Computed values

Compound & Case & Method & Remark & Result \\
\hline
HCHO/Si(100) adsorption system, bare p(2×2) substrate with buckled dimers & coverage 0.85 × 10¹⁴ cm⁻², molecular state & RPBE-D3//r2SCAN+rVV10 & the same calculation in r2SCAN+rVV10 missed its lab check & ΔE_ads (negative means binding) -2.05 eV \\
Mo(CO)6 on α-cristobalite SiO2(101) with 2.4 trimethylsiloxy and 2.4 OH groups per nm² & coverage 0.61 × 10¹⁴ cm⁻², molecular state & CCSD(T)-corrected RPA+rSE//r2SCAN+rVV10 & not checked against measurements; one of several forms of this termination & ΔE_ads (negative means binding) -0.51 eV \\
SiH4 on hydroxyl-covered monoclinic HfO2 (-111) with μ1-OH, bridging OH and H2O densities of 2.3, 2.3 and 2.3 nm⁻², respectively & coverage 0.76 × 10¹⁴ cm⁻², molecular state & RPBE-D3//r2SCAN+rVV10 & not checked against measurements & ΔE_ads (negative means binding) -0.31 eV \\
NbCl5 on bare TiO2 anatase (101) & coverage 0.86 × 10¹⁴ cm⁻², molecular state & r2SCAN+rVV10 & not checked against measurements; at best metastable, as a reacted form is lower in r2SCAN+rVV10 & ΔE_ads (negative means binding) -2.04 eV \\
SiHMe3 adsorbed on bare Pt(111) & coverage 0.94 per nm², intact & vdW-DF2 & the same calculation in r2SCAN+rVV10 missed its lab check; at best metastable, as a reacted form is lower in r2SCAN+rVV10 & ΔE_ads (negative means binding) -0.44 eV \\
SiMe2(NMe2)2 adsorbed on Ru(0001), with a full layer of H in fcc hollows & coverage 0.99 × 10¹⁴ cm⁻², molecular state & vdW-DF2 & not checked against measurements; at best metastable, as a reacted form is lower in r2SCAN+rVV10 & ΔE_ads (negative means binding) -0.55 eV \\
SiH2I2(ads) on surface-fluorinated monoclinic-phase ZrO2(-111) with 18.0 F per 100 Å² & coverage 0.75 × 10¹⁴ cm⁻², molecular state & ωB97M-V//r2SCAN+rVV10 & not checked against measurements; the surface is metastable, as it has a lower form & ΔE_ads (negative means binding) -0.59 eV \\
Ta(NMe2)5 adsorbed on bare AlN(10-10) & coverage 0.59 per nm², intact & rev-vdW-DF2//r2SCAN+rVV10 & not checked against measurements; partly dissociated, with a bond stretched by over 18%; at best metastable, as a reacted form is lower in r2SCAN+rVV10 & ΔE_ads (negative means binding) -2.76 eV \\
AlH3(N(CH3)3) adsorbed on Al-terminated RuAl(100) precovered with 16.7 O per nm² & periodic surface cell of 1.07 square nanometres & optB88-vdW//rev-vdW-DF2 & the same calculation in rev-vdW-DF2 missed its lab check on clean surfaces; the surface itself rearranges; the layer rearranges into a lower form than its reference; an adsorbed state may be short-lived; it may split as it lands; the layer has a lower arrangement that the search missed & binding energy to the surface (negative if bound) -0.46 eV \\
aniline adsorbed on bare Si0.5Ge0.5(100), with buckled dimers (p(2×2)) & coverage 0.82 × 10¹⁴ cm⁻², molecular state & HSE06-D3//r2SCAN+rVV10 & the same calculation in r2SCAN+rVV10 missed its lab check; one random arrangement of the alloy & ΔE_ads (negative means binding) -1.70 eV \\
H2S at the H-terminated 4H-SiC(000-1) surface, one H atom per topmost C & coverage 1.02 × 10¹⁴ cm⁻², molecular state & rev-vdW-DF2//r2SCAN+rVV10 & not checked against measurements & ΔE_ads (negative means binding) -0.15 eV \\
β-phase Si3N4(0001) with 6.0 NH2 and 6.0 NH per square nanometre and HfF4 adsorbed on it & coverage 0.67 × 10¹⁴ cm⁻², molecular state & r2SCAN+rVV10 & not checked against measurements & ΔE_ads (negative means binding) -1.62 eV \\
Bi(NMe2)3 adsorbed on bare Cu(111) & coverage 0.67 × 10¹⁴ cm⁻², molecular state & r2SCAN+rVV10 & this method missed its lab check; partly dissociated, with a bond stretched by over 18%; at best metastable, as a reacted form is lower in r2SCAN+rVV10 & ΔE_ads (negative means binding) -2.45 eV \\
cyclo-C(CHCH3)CHCHCHCH adsorbed on Rh(111) & - & rev-vdW-DF2 & this method missed its lab check & binding energy to the surface (negative if bound) -3.64 eV; formation energy referenced to gas-phase CH4 and H2 4.64 eV \\
Si2H6 adsorbed on C49 TiSi2(021) with Si termination (a < c < b setting) & - & r2SCAN+rVV10//rev-vdW-DF2 & the same calculation in rev-vdW-DF2 missed its lab check & binding energy to the surface (negative if bound) -0.34 eV; formation energy referenced to gas-phase SiH4 and H2 -0.22 eV \\
surface-bound CO on silicon-terminated TaSi2(10-12) & - & RPBE//rev-vdW-DF2 & the same calculation in rev-vdW-DF2 missed its lab check & binding energy to the surface (negative if bound) -1.03 eV; formation energy referenced to gas-phase CH4, H2O and H2 1.68 eV \\